Simulation summary

Calculations on the reaction BH2OC(CH3)(CHC(CH3)(O))* → BHOC(CH3)(CHC(CH3)(O))* + H* on Rh(100) with RPBE//rev-vdW-DF2 (remark: a lower, chelated state may have been missed) yield a barrier height from the adsorbed reactant to the transition state of 0.34 eV.
Calculations on the dissociation of adsorbed CF3C(O)2CHC(CF3)O into adsorbed CF3C(O)2CC(CF3)O and H on Ir(100) with RPBE//rev-vdW-DF2 yield a barrier height from the adsorbed reactant to the transition state of 0.58 eV.
Calculations on the reaction Mo(C6H6)2* → Mo(C6H6)* + C6H6* on Mo(111) with RPBE//rev-vdW-DF2 (remark: the path may rise further; only an estimate, as no saddle converged; the reactant is unbound in this method, so this means little) yield a barrier height from the adsorbed reactant to the transition state of 1.53 eV.
Calculations on the dissociation of adsorbed AlBr2 into adsorbed AlBr and Br on W(110) with rev-vdW-DF2 (remark: this method missed its lab check; a bond is so stretched that an adsorbate may be little more than its pieces) yield a barrier height from the adsorbed reactant to the transition state of 0.01 eV.
With rev-vdW-DF2, we obtain for the surface reaction CH3CH2I_ads → C2H5_ads + I_ads on Ru(0001) with 5.9 × 10¹⁴ cm⁻² of preadsorbed Cl (surface cell area 1.02 nm²) (remark: this method missed its lab check on clean surfaces' barriers) a barrier height from the adsorbed reactant to the transition state of 0.99 eV, a reverse E_a relative to isolated adsorbed products of 1.89 eV and a transition-state destabilization relative to the clean surface, both energies referenced to the gas (positive = less stable) of 1.18 eV.
Calculations on the reaction Hhfac* → hfac* + H* on Al/Cu-terminated θ-CuAl2(101) (Hhfac: hexafluoroacetylacetone (enol), hfac: hexafluoroacetylacetonate) with RPBE//rev-vdW-DF2 (remark: the surface itself rearranges) yield a barrier height from the adsorbed reactant to the transition state of 0.96 eV and an E_TS − E(gas-phase reactant) of 0.53 eV.
Calculations on the reaction Ni(tmeda)Cl2* → NiCl2* + tmeda* on Ni/Si-terminated NiSi(111) precovered with 2.6 N(CH3)2 per nm² (1.54 nm² cell, tmeda: tetramethylethylenediamine) with RPBE//rev-vdW-DF2 (remark: an adsorbed state may be short-lived; the path may rise further; only an estimate, as no saddle converged; may be bound too weakly, as this method favours another spin; the reactant is unbound in this method, so this means little) yield a barrier height from the adsorbed reactant to the transition state of 0.87 eV.
Calculations on the reaction Al(N(CH3)2)(EtCp)* → Al(EtCp)* + N(CH3)2* on Al-terminated Ni2Al3(10-11) with optB88-vdW//rev-vdW-DF2 (remark: the same calculation in rev-vdW-DF2 missed its lab check) yield a barrier height from the adsorbed reactant to the transition state of 0.74 eV.
With rev-vdW-DF2, we obtain for the reaction Ru(acac)3* → Ru(CH3C(O)CC(CH3)O)(acac)2* + H* on Al-terminated RuAl(100) precovered with 4.3 C2H5 per nm² (1.61 nm² cell, acac: acetylacetonate) (remark: this method missed its lab check on clean surfaces' barriers) a barrier height from the adsorbed reactant to the transition state of 2.29 eV, an E_TS − E(gas-phase reactant) of 1.50 eV and a transition-state destabilization relative to the clean surface, both energies referenced to the gas (positive = less stable) of 3.01 eV.